PrAuPb (P63/mmc): theory against experiment

### Lattice constant c
| source | value | notes |
|---|---|---|
| PBE | 7.603 Å | calculated |
| measured | 7.681 Å | CaIn2 type, X-ray powder diffraction |

### Lattice constant a
| source | value | notes |
|---|---|---|
| PBE | 4.937 Å | calculated |
| measured | 4.785 Å | CaIn2 type, X-ray powder diffraction |